Simulation summary

crystal; symmetry; system; functional; remark; result
reaction SiCH3* → CH3* + Si* on Si-terminated C54-TiSi2(111); -; -; RPBE//rev-vdW-DF2; the surface itself rearranges; activation energy from the adsorbed reactant 1.27 eV
XeF2 on free-standing monolayer MoS2 with 1/16 of the top-layer S atoms removed; -; coverage 0.72 per nm², intact; rev-vdW-DF2//r2SCAN+rVV10; "not checked against measurements; at best metastable, as a reacted form is lower in r2SCAN+rVV10"; electronic adsorption energy ΔE_ads, exothermic negative -0.28 eV
gaseous SnH2(thf); -; name: dihydrido(tetrahydrofuran)tin; binary-encounter-Bethe (BEB) theory on Hartree-Fock orbitals with an ωB97M-V threshold; not checked against measurements; "total ionisation cross section σ_ion for 8 eV electrons 0.130 Å²; total ionisation cross section σ_ion for 10 eV electrons 1.02 Å²; total ionisation cross section σ_ion for 12 eV electrons 2.08 Å²; total ionisation cross section σ_ion for 15 eV electrons 3.82 Å²; total ionisation cross section σ_ion for 20 eV electrons 7.19 Å²; total ionisation cross section σ_ion for 30 eV electrons 12.1 Å²"
hydroxylated α-Al2O3(1-102), with 4.1 terminal OH and 4.1 bridging OH per nm²; -; reaction O-H* + HfCl4 → O-HfCl3* + HCl (first ligand exchange), 1.22 nm² cell; transition-state theory on ωB97M-V//r2SCAN+rVV10; "r2SCAN+rVV10 missed its lab check on barriers; the products lie above the transition state"; "log10[k(100 °C)/s⁻¹], starting from an intermediate -9.2; log10[k(200 °C)/s⁻¹], starting from an intermediate -4.3; log10[k(300 °C)/s⁻¹], starting from an intermediate -1.1; log10[k(400 °C)/s⁻¹], starting from an intermediate 1.2"
gaseous SnF3(OH); -; name: trifluoro(hydroxo)tin; ωB97M-V//ωB97X-D3(BJ); -; "O 2p contribution to the orbital from which the electron is removed in vertical ionisation 93 %; F 2p contribution to the orbital from which the electron is removed in vertical ionisation 5 %; r.m.s. radius of the orbital that loses an electron on vertical ionisation 1.1 Å"
B20 PdGa; -; r2SCAN structure; r2SCAN; -; "G/A (ballistic) across (001) 0.474 ×10¹⁵ S/m²; G/A (ballistic) across (110) 0.451 ×10¹⁵ S/m²; G/A (ballistic) across (111) 0.472 ×10¹⁵ S/m²"
low-density a-InGaZnO4 (ρ = 5.24 g/cm³); -; O atom (bonded to 2 Ga and 1 Zn at 1.84 to 2.01 Å), defect-free, quenched sample 8; HSE06 on r2SCAN geometries; "such values missed their lab check; a learned potential made the glass"; C_Q(¹⁷O) -5.20 MHz
clean (0001) surface of ruthenium; -; "reaction Hf(NEtMe)4 → Hf(NEtMe)3* + NEtMe* (Hf(NEtMe)4 = tetrakis(ethylmethylamido)hafnium) at a full inhibitor layer of butanethiol (bound by BuSH → C4H9S* + ½ H2; 5.7 per nm²), less one molecule per cell,, 1.57 nm² cell"; optB88-vdW//r2SCAN+rVV10; "not checked against measurements; from a constrained structure, not a true saddle"; "transition-state level, with the zero of energy at the separated reactants 4.23 eV; activation barrier relative to the adsorbed state 5.24 eV; inhibitor-induced shift in transition-state energy (inhibited minus uninhibited surface, each at its best site) 6.54 eV"
nickel monosilicide; Pnma; MnP-type structure, axes b < a < c, in biaxial tension in (100), equal strains in the plane, free along its normal; r2SCAN; -; lowest vibrational frequency of a small supercell biaxially strained by 6% (rigid translations removed, imaginary shown as negative) 2.29 THz
a free-standing (110) film of 5 cation layers cut from polar orthorhombic (Pmn21) HfO2; -; indexed on a 3.4 × 5.1 × 3.8 Å cell, with 4 H2O taken up on each face per 47 Å² cell; r2SCAN+rVV10; not checked against measurements; "effective co-ordination number of cation layer 1, counting inwards from each face and averaging the two 6.6; effective co-ordination number of cation layer 2, counting inwards from each face and averaging the two 6.7; effective co-ordination number of cation layer 3, counting inwards from each face and averaging the two 6.7"
wet-chemical Si-H bond oxidation by aqueous HOCl in a SiH(SiH3)2-H cluster representing silicon; -; 3 further explicit waters, etchant at 1 mol/L, one-step oxidation; ωB97M-V/SMD//B3LYP-D4; this method missed its lab check; "electronic energy of the reactant complex relative to the isolated reactants -19.5 kJ mol⁻¹; electronic energy of the transition state relative to the separated reactants (Si-O forms, H-O forms, Si-H breaks, O-Cl breaks and 2 H transfers) 109.8 kJ/mol; relative electronic energy of the product complex (separated reactants set to zero) -380.8 kJ mol⁻¹"
amorphous In-Ga-Zn-O (In:Ga:Zn = 1:3:2); -; "O atom (bonded to 2 In, 1 Ga and 1 Zn; 3.31 Å from the defect) at an O vacancy (charge 0; the missing O was bonded to 2 In, 1 Ga and 1 Zn; nearest metals In at 1.4 Å, Ga at 1.6 Å, In at 2.5 Å, Zn at 2.6 Å and Ga at 3.7 Å)"; r2SCAN; "such values missed their lab check; a learned potential made the glass"; "C_Q(¹⁷O) -1.62 MHz; quadrupole asymmetry parameter η 0.46"
clean (111) surface of platinum; -; "reaction MoCl5 → MoCl4* + Cl* at a full inhibitor layer of aniline (bound by aniline → aniline*; 1.8 per nm²), less one molecule per cell,, 1.67 nm² cell"; rev-vdW-DF2//r2SCAN+rVV10; "not checked against measurements; its electronic state is in doubt"; reaction energy from the separated reactants to the adsorbed products -3.10 eV
pyridine adsorbed on fluorinated bixbyite Y2O3(111), with 3.1 bridging F per nm²; -; coverage 0.52 per nm², intact; HSE06-D3//r2SCAN+rVV10; not checked against measurements; electronic adsorption energy ΔE_ads, exothermic negative -1.48 eV
oxygen vacancy (V_O) in a-Ga2O3; -; 180-atom sample no. 6, Fermi level at the conduction band minimum, against ½O2; DD-PBE0; "a learned potential made the glass; not checked against measurements; corrected for the glass's own relaxation"; lowest defect formation energy over all sites, charge state +2 4.65 eV
the gas-phase dissociative electron attachment e⁻ + POBr3 → POBr2⁻ + Br; -; -; r2SCAN-D4//ωB97X-D3(BJ); not checked against measurements; thermochemical reaction threshold ΔE(0 K) -0.86 eV
t-zirconia; -; vanadium on the zirconium site; DD-RSH-CAM; -; "shortest V–O separation, defect charge +1 1.72 Å; magnitude of the V displacement from its lattice site for defect charge +1 0.00 Å; shortest V–O separation, defect charge 0 1.81 Å; magnitude of the V displacement from its lattice site for defect charge 0 0.03 Å; shortest V–O separation, defect charge -1 1.98 Å; magnitude of the V displacement from its lattice site for defect charge -1 0.02 Å"
CFClBr → CClBr + F (gas phase); -; -; CCSD(T)//ωB97X-D3(BJ); not checked against measurements; bond dissociation energy at 0 K 4.09 eV
near-interface Si dangling bond backed by three Si, HfO2 on Si(001); -; 0.6 Å into the Si from interface 1, the upper (001) face of Si against HfO2, total charge 0, reaction: Si• + H2 → Si-H + H; r2SCAN; "one path at one site in one model; the released atom ends up bonded, not free; the same calculation in HSE06 missed its lab check"; "initial-state energy relative to the isolated neutral dangling bond and gas-phase H2 0.29 eV; transition-state energy, ETS, with the bare neutral dangling bond and H2 in the gas phase as the energy zero 1.32 eV; EFS relative to neutral DB + H2(g) 0.59 eV; reaction energy ΔEr with non-interacting reactants and non-interacting products 1.37 eV"
Mo/o-Hf0.5Zr0.5O2/Mo stack in short circuit ((001)-oriented Pca2_1 film, (110)-oriented metal); -; 10 cation planes thick, ordered alloy, bcc Mo strained to fit the film, abrupt single-domain model, polarization counted from cubic fluorite; r2SCAN+rVV10; not checked against measurements; "principal strain ε_min of the electrode constrained to the film lattice (negative if compressive) 0.7 %; maximum in-plane principal strain applied to the electrode to match the film (positive for tension) 2.6 %"
the Σ3 (771)/(113)[1-10] asymmetric tilt grain boundary in rock-salt TiN; -; -; r2SCAN; -; "minimum N-N distance 2.57 Å; shortest N-Ti contact 1.97 Å; minimum Ti-Ti distance 2.88 Å"
gaseous Mo(O)Me; -; name: methyloxomolybdenum; PBE0-D3(BJ)//ωB97X-D3(BJ); "not checked against measurements; a ground state's spin is unsure"; "electron affinity (adiabatic) 0.88 eV; E(neutral) − E(anion) at the anion's equilibrium geometry 0.87 eV"
interstitial H in amorphous In-Zn oxide (In:Zn = 1:3); -; mean over sites; r2SCAN; "a learned potential made the glass; not checked against measurements; the RPA puts such levels lower in energy; some of its traps are shallow in r2SCAN, and may ionise in a larger cell"; "(+1/−1) thermodynamic transition level below the conduction band edge -1.15 eV; energy of the conduction band minimum relative to the (+1/-1) transition level, after any downhill hop at each charge -1.13 eV; thermodynamic transition level (+1/-1) below EC (only the hydride considered at q = -1) -1.26 eV"
silicon carbide; P6_3mc; basal Shockley partial with an angle of 90° between its Burgers vector and line direction, 4H polytype, Burgers vector 1/3⟨1-100⟩, line along ⟨11-20⟩, glide plane (0001), core structure: glide set, with the single-period reconstruction, dipole array with cores 19 Å apart; dielectric-dependent r2SCAN hybrid on r2SCAN geometries; the same calculation in r2SCAN missed its lab check; ΔE_core per unit dislocation length, referenced to the structure most stable in r2SCAN, averaged over the C-core and Si-core dislocations 0.077 eV/Å